TaW2B (Cmcm), (111) surface by DFT (PBEsol) => workfunction 4.77 eV
Mo₂Si(332) surface (I4/mcm) by r2SCAN meta-GGA => workfunction 4.38 eV
TaOsAs(100) surface (Pnma) by r2SCAN+rVV10 => workfunction 4.26 eV
Co₂OsSi₄(123) surface (I4₁/a), no spin by r2SCAN meta-GGA => workfunction 4.77 eV
Sc7B8O3 (R-3m), (0001) surface by r2SCAN meta-GGA => workfunction 4.28 eV
V3W (Fm-3m), (331) surface by r2SCAN meta-GGA => workfunction 4.31 eV
MnCo2As (Fm-3m), (110) surface by r2SCAN meta-GGA => workfunction 4.44 eV
LiPtGa(101̄2) surface (P6₃/mmc) by r2SCAN meta-GGA => workfunction 4.16 eV
BaCaHg4 (P6/mmm), (0001) surface by r2SCAN meta-GGA => workfunction 1.89 eV
Tm3As2S3 (I4/mmm), (112) surface by r2SCAN meta-GGA => workfunction 3.28 eV
HfZrAl₆(118) surface (I4/mmm) by r2SCAN meta-GGA => workfunction 4.15 eV
TiRu₃O₈(010) surface (Immm) by r2SCAN meta-GGA => workfunction 5.96 eV
NiIrSi(110) surface (Pnma), no spin by r2SCAN meta-GGA => workfunction 4.97 eV
Ta₂WRu(110) surface (Fm3̄m) by r2SCAN meta-GGA => workfunction 4.71 eV
Ba₂PtIn₂As₃(0001) surface (P6̄m2) by r2SCAN+rVV10 => workfunction 4.53 eV
TaV₂P(130) surface (Cmcm) by r2SCAN meta-GGA => workfunction 4.44 eV